DFT results

Crystal	System	Method	Remark	Film thickness from the topmost atom of the uncoated substrate to the topmost atom of the monolayer, ignoring hydrogen [Å]
clean alpha-Al₂O₃ (0001)	ordered monolayer of the amine C4H11N (R-NH2 → RNH2*, R = butyl), molecular coverage 3.41 nm⁻², 2 per periodic cell	rev-vdW-DF2	this kind of calculation missed its lab check	4.4
bare (111) surface of Cu₂O	ordered monolayer of the phosphonic acid C11H26NO3P (R-PO(OH)2 → RPO3H* + H*, R = 11-aminoundecyl, H* on a surface anion), molecular coverage 3.23 nm⁻², 1 per periodic cell	rev-vdW-DF2	this kind of calculation missed its lab check; a non-stoichiometric surface may be more stable; includes a rearrangement of the surface	11.9
bare W(110)	ordered monolayer of the alcohol C8H18O (R-OH → RO* + ½ H2, R = octyl), 4.04 molecules per nm², 2 per cell	rev-vdW-DF2	this kind of calculation missed its lab check	9.1
adsorbate-free Au(111) surface	ordered monolayer of the thiol C18H38S (R-SH → RS* + ½ H2, R = octadecyl), molecular coverage 5.49 nm⁻², 2 per periodic cell	rev-vdW-DF2	this kind of calculation missed its lab check; without the metal adatoms that real thiolates bind; without the herringbone reconstruction	23.4
clean (101) facet of anatase-phase TiO₂	ordered monolayer of the carboxylic acid C13H26O2 (R-COOH → RCOO* + H*, R = dodecyl, H* on a surface anion), molecular coverage 3.45 nm⁻², 2 per periodic cell	rev-vdW-DF2	this kind of calculation missed its lab check	11.2
unmodified HfO₂(1̄11) in the monoclinic phase	ordered monolayer of the phosphonic acid C6H7O3P (R-PO(OH)2 → RPO3H* + H*, R = phenyl, H* on a surface anion), molecular coverage 2.29 nm⁻², 1 per periodic cell	rev-vdW-DF2	this kind of calculation missed its lab check; protons moved, so the layer isn't quite the equation's product	5.9
bare (100) surface of TiN	ordered monolayer of the phosphonic acid C4H11O3P (R-PO(OH)2 → RPO3H* + ½ H2, R = butyl), molecular coverage 4.48 nm⁻², 2 per periodic cell	rev-vdW-DF2	this kind of calculation missed its lab check	7.3
bare Co(0001)	ordered monolayer of the phosphonic acid C12H27O3P (R-PO(OH)2 → RPO3H* + ½ H2, R = dodecyl), 4.76 molecules per nm², 1 per cell	rev-vdW-DF2	this kind of calculation missed its lab check	15.3
adsorbate-free Cu(100) surface	ordered monolayer of the amine C18H39N (R-NH2 → RNH2*, R = octadecyl), molecular coverage 5.26 nm⁻², 2 per periodic cell	rev-vdW-DF2	this kind of calculation missed its lab check; not every molecule is bonded to the surface	23.2
adsorbate-free Mo(110) surface	ordered monolayer of the thiol C12H26S (R-SH → RS* + ½ H2, R = dodecyl), molecular coverage 4.09 nm⁻², 2 per periodic cell	rev-vdW-DF2	this kind of calculation missed its lab check	13.2
adsorbate-free Ta(110) surface	ordered monolayer of the phosphonic acid C8H19O3P (R-PO(OH)2 → RPO3H* + ½ H2, R = octyl), molecular coverage 5.21 nm⁻², 2 per periodic cell	rev-vdW-DF2	this kind of calculation missed its lab check	12.7
unmodified ZrO₂(1̄11) in the monoclinic phase	ordered monolayer of the sulfonic acid C8H18O3S (R-SO3H → RSO3* + H*, R = octyl, H* on a surface anion), molecular coverage 2.25 nm⁻², 1 per periodic cell	rev-vdW-DF2	this kind of calculation missed its lab check	6.0
bare Ru(0001)	ordered monolayer of the phosphonic acid C12H27O3P (R-PO(OH)2 → RPO3* + H2, R = dodecyl), 3.17 molecules per nm², 1 per cell	rev-vdW-DF2	this kind of calculation missed its lab check	11.7
α-cristobalite SiO₂(101) with 4.9 Q³ silanols per nm²	ordered monolayer of the silanetriol C11H27NO3Si (O-H* + R-Si(OH)3 → O-Si(OH)2R* + H2O, R = 11-aminoundecyl), molecular coverage 2.45 nm⁻², 1 per periodic cell	rev-vdW-DF2	this kind of calculation missed its lab check; the silanes aren't cross-linked	8.4
bare rutile SnO2(110)	ordered monolayer of the phosphonic acid C18H39O3P (R-PO(OH)2 → RPO3H* + H*, R = octadecyl, H* on a surface anion), molecular coverage 3.11 nm⁻², 2 per periodic cell	rev-vdW-DF2	this kind of calculation missed its lab check; sensitive to the slab's thickness; a proton has passed between the heads, so the equation gives their average form	14.5